Computed values

Mg₁₄SiBi [Amm2, no. 38] by DFT-r2SCAN → formation energy 0.03 eV/atom